At the HSE06-D3(BJ)//r²SCAN+rVV10 level, the reaction SiH2Cl2(g) → SiHCl2* + H* (dissociative adsorption) at the two atoms of one dimer (bare Si and bare Si) on otherwise chlorine-terminated Si(001) 2x1 surface (in-plane supercell area 2.36 nm²) (remark: r2SCAN+rVV10 missed its lab check on barriers) shows an activation barrier (from the adsorbed state) of 0.38 eV, a transition-state energy (relative to the separated reactants) of -0.44 eV, a reverse barrier of 2.01 eV and an overall barrier (largest rise from any state to a later one) of 0.38 eV. According to r2SCAN meta-GGA, a Zn atom (bonded to 4 O; 2.79 Å from the defect) at interstitial H (charge -1; as H on metal; nearest metals Zn at 1.6 Å, Ga at 2.4 Å, Zn at 2.8 Å, Zn at 2.9 Å and Zn at 3.0 Å) in amorphous indium gallium zinc oxide with an atomic ratio of In:Ga:Zn = 1:3:6 (remark: not checked against measurements; a learned potential made the glass; usually not the lowest form at this charge; without the cell's charged background, about 0.2 eV higher per unit of positive charge; with the core hole its sign may differ) has an initial-state Zn 1s binding-energy shift (relative to its element's mean in the defect-free film) of -0.32 eV and an initial-state Zn 1s binding-energy shift (relative to the same atom without the defect) of 0.00 eV. According to r2SCAN meta-GGA, an O atom (bonded to 1 In and 3 Zn; 2.59 Å from the defect) at an O vacancy holding one H (charge -1; as H on metal; the missing O was bonded to 3 In and 1 Zn; nearest metals In at 1.7 Å, Zn at 2.0 Å, Zn at 2.2 Å, Zn at 2.7 Å and Zn at 3.0 Å) in amorphous In-Zn oxide (In:Zn = 1:3) (remark: such values missed their lab check; a learned potential made the glass; it may ionize in a larger cell; metals trap two of the electrons, and in HSE06 such forms are almost never as stable as charge +1) has a quadrupole coupling C_Q of ¹⁷O of 3.57 MHz and a field-gradient asymmetry η of 0.34. At the scalar-relativistic CCSD(T) level, an isolated system of one neutral niobium atom and one neutral cadmium atom (pair energy minus the sum of the isolated-atom energies, lowest state found) (remark: not checked against measurements) shows an interaction energy (1.6 Å apart) of 19.69 eV, an interaction energy (1.8 Å apart) of 9.098 eV, an interaction energy (2 Å apart) of 3.933 eV, an interaction energy (2.2 Å apart) of 1.467 eV, an interaction energy (2.6 Å apart) of -0.163 eV and an interaction energy (2.8 Å apart) of -0.365 eV. According to r²SCAN+rVV10, a Si atom (bonded to 3 C and Cl) of intact adsorbed SiMe3Cl on adsorbate-free Mo(110) (0.89 nm⁻² coverage) (remark: at best metastable, as a reacted form is lower) has a shortest bond length Si-C of 1.85 Å, a longest bond length Si-C of 1.86 Å, a bond length Si-Cl of 2.14 Å and a height above the adsorbate-free surface's top heavy atom of 4.0 Å. At the HSE06 on r²SCAN geometries level, an O atom (bonded to 2 In and 1 Ga; 2.65 Å from the defect) at an O vacancy (charge +2; the missing O was bonded to 2 In and 1 Ga; nearest metals In at 2.4 Å, In at 2.5 Å, Ga at 2.9 Å, Ga at 3.0 Å and Zn at 3.1 Å) in InGaZnO4 (amorphous, low density, 5.53 g/cm³) (remark: such values missed their lab check; a learned potential made the glass) shows a quadrupole coupling C_Q of ¹⁷O of 5.21 MHz. According to HSE06 ΔSCF on r²SCAN+rVV10 geometries, an O atom (in a molecule with no bond to the surface; bonded to H and C; donating an H bond to O) of intact adsorbed CF3COOH on amorphous SiO2 with 4.1 OH groups/nm² (0.69 nm⁻² coverage) (remark: not checked against measurements; one small patch, and a learned potential made the glass; the surface is metastable, as it has a lower form) has a core-level O 1s binding-energy shift (relative to O bonded to H and C in gaseous CF3COOH) of -1.25 eV. According to PBE0-D3(BJ)//ωB97X-D3(BJ), the gas-phase dissociation LaH2(NH2) → LaH(NH2) + H (remark: not checked against measurements) has a bond dissociation energy at 0 K of 2.81 eV. At the RPBE//rev-vdW-DF2 level, Ta-covered Al3Ta(110) surface with Al termination (atomic Ta adlayer) (slab cell with a surface area of 1.4 nm²) (remark: not checked against measurements; lies above a mixture of thinner and denser layers in rev-vdW-DF2) shows a mean formation energy per adsorbate (2.9 per nm², against Ta(s)) of 1.10 eV, a mean formation energy per adsorbate (4.3 per nm², against Ta(s)) of 1.23 eV, a mean formation energy per adsorbate (7.2 per nm², against Ta(s)) of 0.97 eV, a mean formation energy per adsorbate (8.6 per nm², against Ta(s)) of 0.82 eV, a mean formation energy per adsorbate (11.5 per nm², against Ta(s)) of 0.83 eV and a mean formation energy per adsorbate (12.9 per nm², against Ta(s)) of 0.77 eV. At the r2SCAN meta-GGA level, interstitial N at the coincidence interface of Si-terminated NiSi2(111) with Ti-terminated TiN(111) (energetically preferred interstitial site, solute coverage of one atom per 0.88 nm², surface unit cells matched 7:12, relative rotation 10.9°, -2.8% and -2.8% strain on TiN) (remark: not checked against measurements; an idealized interface, with no sites tried inside the TiN) shows a segregation energy from an interstitial site in bulk NiSi2 (negative if bound) of -2.28 eV. At the DFT-LDA level, layered hexagonal (held flat) Al0.75Sc0.25N with Hf on 6.25% of the cation sites and compensating vacancies on 2.08% of the cation sites (stress-free, one quasi-random Al32Sc12Hf3N48 cell) (remark: not checked against measurements) shows a lattice constant a of 3.404 Å and a lattice constant c of 4.246 Å. According to transition-state theory on PBE0-D3(BJ), the gas-phase reaction SiMe3(OMe) → SiHMe3 + HCHO (remark: not checked against measurements) has a log10 of the high-pressure rate constant in s⁻¹ (200 °C) of -20.8, a log10 of the high-pressure rate constant in s⁻¹ (300 °C) of -15.0 and a log10 of the high-pressure rate constant in s⁻¹ (400 °C) of -10.8. At the RPBE level, O at the coincidence interface of Ir(111) with β-Si3N4(0001) (one solute atom per 1.60 nm², matched at 25:3 surface cells, rotated by 30°, Si3N4 strained by 3.2% and 3.2%) (remark: the same calculation in r2SCAN missed its lab check; an idealized interface, with no sites tried inside the Si3N4) shows a Rice-Wang change in the work of separation per solute atom (negative if embrittling) (solute on the Ir fracture surface) of -0.10 eV. According to HSE06 ΔSCF on r²SCAN+rVV10 geometries, a Ru atom (in C8H8O2Ru; bonded to 6 C, and to O of the surface) of the adsorbed product of the step Ru(chd)(CO)3 → Ru(chd)(CO)2* + CO (chd = 1,3-cyclohexadiene) on hydroxylated α-Al2O3(0001) termination with 15.3 μ-OH/nm² (0.73 nm⁻² coverage) (remark: not checked against measurements; the product may have lower forms; less sure for a transition metal in a compound) has a core-level Ru 3d5/2 binding-energy shift (relative to Ru bonded to 7 C in gaseous Ru(chd)(CO)3) of -1.87 eV. At the r²SCAN+rVV10 level, Mg-doped polar orthorhombic Hf0.5Zr0.5O2 (Pca2₁) with Mg on 3.12% of cation sites and charge-compensating vacancies on 1.56% of O sites ((001) layer biaxially strained by 0%, one Zr16Hf15MgO63 quasirandom cell, no configurational averaging) shows a mean Born effective charge of Mg of 2.26 e, a mean Born effective charge of Hf of 5.21 e, a mean Born effective charge of Zr of 5.30 e and a mean Born effective charge of O of -2.62 e. According to ωB97M-V without VV10//ωB97X-D3(BJ), gaseous BCl2(NHMe) (name: dichloro(methylamino)borane) (remark: not checked against measurements) has a mean static electronic polarizability of 9.51 Å³. At the PBEsol (partly with r²SCAN force constants) + T-matrix and Boltzmann transport level, a Sb substitutional on Al (Sb_Al) in wurtzite AlN (P6_3mc) (direction-averaged, q = -2, n_def = 1e20 cm⁻³, carrier-phonon scattering not included) (remark: the same calculation in r2SCAN missed its lab check on dopants that give free carriers; from a small supercell, whose images affect the defect strongly) shows a lattice thermal conductivity at 300 K (with only the defect's mass change) of 128 W/(m K). According to PBEsol on HSE06 geometries, interstitial H (charge -1; 5.0 Å into the amorphous Al2O3 from the interface at the N face (000-1) of GaN; nearest its centre are H at 0.0 Å, Al at 1.8 Å and Al at 2.0 Å) in a stack of Al2O3 layer on the (0001) surface of GaN (remark: atoms' shifts narrowly missed their lab check; one small model of the interface; the glass has partly ordered) has an initial-state Al 2p binding-energy shift caused by the defect (one atom 2.5 Å from the defect's centre) of -0.12 eV, an initial-state O 1s binding-energy shift caused by the defect (mean over 2 atoms 2.6 Å from the defect's centre) of -0.40 eV, an initial-state Al 2p binding-energy shift caused by the defect (one atom 2.6 Å from the defect's centre) of -0.36 eV, an initial-state Al 2p binding-energy shift caused by the defect (one atom 2.7 Å from the defect's centre) of -0.45 eV, an initial-state O 1s binding-energy shift caused by the defect (one atom 2.8 Å from the defect's centre, the lower in value of 2 sorts there) of -0.49 eV and an initial-state O 1s binding-energy shift caused by the defect (one atom 2.8 Å from the defect's centre, the higher in value of 2 sorts there) of -0.35 eV. According to RPBE//rev-vdW-DF2, Rh(CH3)(CO)2 adsorbed on Rh(111) (remark: the same calculation in rev-vdW-DF2 missed its lab check) has a formation energy (against Rh(s), CH4(g), H2O(g) and H2(g)) of 4.22 eV. At the transition-state theory on optB88-vdW//r²SCAN+rVV10 level, the reaction MoF6 → MoF5* + F* on clean cobalt (0001) surface (at a gas pressure of 10 Pa, in a 0.84 nm² simulation cell) (remark: r2SCAN+rVV10 missed its lab check on sticking probabilities; other bonds change too) shows a log10 of the reverse rate constant in s⁻¹ (250 °C) of 5.2. According to HSE06 on r²SCAN geometries, a Zn atom (bonded to 4 O; 2.29 Å from the defect) at interstitial H (charge -1; as H on metal; nearest metals In at 1.8 Å, Zn at 2.3 Å, Zn at 2.6 Å, Zn at 2.7 Å and In at 3.2 Å) in amorphous In-Zn oxide (In:Zn = 1:1) (remark: such values missed their lab check; a learned potential made the glass; usually not the lowest form at this charge) has a quadrupole coupling C_Q of ⁶⁷Zn of -21.7 MHz. At the LAK + Boltzmann transport with a constant mean free path level, tetragonal ScAu4 (I4/m) (DFT-r2SCAN optimised crystal structure) (remark: the same calculation in r2SCAN missed its lab check) shows an apparent carrier density from the size of the mean Hall coefficient at 295 K of 2.24 ×10²² cm⁻³ and a Hall mobility at 295 K per nm of mean free path of 1.69 cm²/(V s). According to B3LYP-D4/C-PCM, the wet-etch step in which HF and H3O⁺ in water jointly break the Ge-Si bond of the SiGe cluster model GeH2(SiH3)-SiH3 (3 extra explicit H2O, [preassociated etchant] = 1 M, direct route, no adduct) (remark: this method missed its lab check; ωB97M-V's barriers for Ge and SiGe are far above those from measured etch rates) has a Gibbs energy rise at 25 °C (between the two points that set ωB97M-V's barrier) of 250.4 kJ/mol. According to RPBE//rev-vdW-DF2, SiI2N(C(CH3)(NCH3))(CH3)_ad → Me-amd_ad + SiI2_ad at the (011) surface of IrSi (Si-terminated, axis convention b < a < c) (Me-amd: N,N'-dimethylacetamidinate) has an activation barrier from the adsorbed reactant of 0.73 eV.